Simulation summary

Compound	Case	Method	Remark	Result
hydroxylated (101) face of α-cristobalite SiO₂ with 4.9 OH nm⁻² present as single silanols	band of the Si-O stretch of OH bonded to Si (mixed with the bend of OH bonded to Si; motion of the slab's own bonds; 10 modes per cell) at the reacting site before the step O-H* + MoOCl4 → O-MoOCl3* + HCl, 1.6 nm² supercell	r2SCAN+rVV10	not checked against measurements	per-cell infrared absorption intensity for light polarized normal to the surface 840 km/mol
amorphous InGaZnO₄ with 6.9 OH/nm²	band of the In-O stretch of OH bonded to Hf and In (one mode per cell) at the reacting site after the step O-HfCl3* + H2O → O-HfCl2(OH)* + HCl (earlier: HfCl4 binds at O-H and loses Cl as HCl), 1.2 nm² supercell	GGA-PBEsol	not checked against measurements; one small patch, and a learned potential made the glass; other bonds also changed, which the equation doesn't show; the product may have lower forms; rough, from few k-points	in-plane infrared intensity Ix + Iy per cell 200 km/mol
hydroxylated monoclinic HfO₂(1̄11) slab carrying 2.3 bridging and 2.3 terminal OH groups per square nanometer	band of the Hf-O stretch of OH bonded to Al and Hf (one mode per cell) at the reacting site after the step O-H* + AlMe3 → O-AlMe2* + CH4, 1.3 nm² supercell	r2SCAN+rVV10	not checked against measurements; the product may have lower forms; less sure, as it couples to atoms that were held	per-cell infrared absorption intensity for light polarized normal to the surface 13 km/mol
bare Ir(111)	band of the skeletal bend at CH bonded to two C and Ir (mixed with the Ir-C stretch of CH bonded to two C and Ir; the 2nd highest in wavenumber of 4 such; one mode per cell) at the reacting site after the step RuCp2 → Ru(C5H5)* + C5H5*, 1.0 nm² cell	rev-vdW-DF2	not checked against measurements; the product may have lower forms	per-cell infrared absorption intensity for light polarized normal to the surface 0.0 km/mol
AlN(101̄0) slab with a single H adsorbed on every top-layer N and a single NH₂ on every top-layer Al	band of the antisymmetric N-H stretch of hydrogen-bonded NH2 bonded to Al (2 modes per cell) at the reacting site after the step N-H* + N-Hf(NH2)3* → (N)2Hf(NH2)2* + NH3 (earlier: HfCl4 binds at N-H and loses Cl as HCl, then NH3 replaces the grafted group's Cl with NH2, releasing HCl (three times)), 0.9 nm² supercell	GGA-PBEsol	not checked against measurements; the product may have lower forms	per-cell infrared absorption intensity for light polarized normal to the surface 0.0 km/mol
otherwise H-saturated Si(110) surface	band of the antisymmetric Si-H stretch of SiH3 bonded to Si (one mode per cell) at the reacting site after the step Si2H6(g) → SiH3* + SiH3* (at two bonded surface atoms (bare Si and bare Ge)), 1.3 nm² supercell	r2SCAN+rVV10	not checked against measurements; the product may have lower forms	per-cell infrared absorption intensity for light polarized normal to the surface 5.7 km/mol
bare Ru(0001)	band of the symmetric Ru-O stretch of O bonded to C and three Ru (mixed with the motion of the slab's own bonds; skeletal bend at Ru bonded to O and 9 Ru; one mode per cell) at the reacting site before the step OMe* → H2C=O* + H* (earlier: OMe is adsorbed alone), 1.0 nm² cell	GGA-PBEsol	not checked against measurements	per-cell infrared absorption intensity for light polarized normal to the surface 0.4 km/mol
zinc-blende ZnS(110) with 1 ML of H₂S (one per surface Zn), one-third dissociated into SH and H	band of the free S-H stretch of hydrogen-bonded SH2 bonded to Zn (one mode per cell) at the reacting site after the step S-H* + HfCl4 → S-HfCl3* + HCl, 1.2 nm² supercell	GGA-PBEsol	not checked against measurements; the product may have lower forms; rough, from few k-points	in-plane infrared intensity Ix + Iy per cell 440 km/mol
Ge(001)-2×1 surface without adsorbates	band of the Ge-Si stretch of SiH2 bonded to Ge and Si (one mode per cell) at the reacting site after the step Si2H6(g) → Si2H5* + H* (at neighbouring atoms of two dimers in one row (bare Ge and bare Ge)), 2.6 nm² supercell	GGA-PBEsol	not checked against measurements; the product may have lower forms	per-cell infrared absorption intensity for light polarized normal to the surface 0.2 km/mol
β-Si₃N₄(0001) with NH₂ and NH coverages of 6.0 and 6.0 nm⁻²	band of the rock of NH2 bonded to Si (4 modes per cell) at the reacting site before the step N-H* + SiMe3(NMe2) → N-SiMe2(NMe2)* + CH4, 1.5 nm² supercell	GGA-PBEsol	not checked against measurements	per-cell infrared absorption intensity for light polarized normal to the surface 5.5 km/mol
hydroxylated α-Al₂O₃(0001) surface with 15.3 bridging OH groups per nm²	band of the rock of CH3 bonded to Si (the 3rd highest in wavenumber of 3 such; one mode per cell) at the reacting site after the step O-H* + O-SiMe2(NMe2)* → (O)2SiMe2* + HNMe2 (earlier: SiMe2(NMe2)2 binds at O-H and loses NMe2 as HNMe2), 1.4 nm² supercell	rev-vdW-DF2	not checked against measurements; the product may have lower forms	per-cell infrared absorption intensity for light polarized normal to the surface 0.3 km/mol
hydroxylated hexagonal La₂O₃(0001) at a coverage of 10.0 OH per nm²	band of the bend of OH bonded to three La (the highest in wavenumber of 4 such; one mode per cell) at the reacting site before the step O-H* + HfCl4 → O-HfCl3* + HCl, 1.2 nm² supercell	r2SCAN+rVV10	not checked against measurements; one of several forms of this termination	per-cell infrared absorption intensity for light polarized normal to the surface 3.3 km/mol
H-terminated Si₀.₅Ge₀.₅(100)-(2×1) (one H per dimer atom)	band of the symmetric C-H stretch of CH3 bonded to N (2 modes per cell) at the reacting site after the step Si-H* + Hf(NEtMe)4 → Si-Hf(NEtMe)3* + HNEtMe, 1.2 nm² supercell	rev-vdW-DF2	not checked against measurements; one random arrangement of the alloy; the product may have lower forms	per-cell infrared absorption intensity for light polarized normal to the surface 4.7 km/mol
uncovered (111) face of rhodium	band of the symmetric C-H stretch of CH3 bonded to Si (3 modes per cell) at the reacting site after the step SiMe3(NMe2) → SiMe3* + NMe2*, 1.0 nm² supercell	r2SCAN+rVV10	not checked against measurements; the product may have lower forms	per-cell infrared absorption intensity for light polarized normal to the surface 4.6 km/mol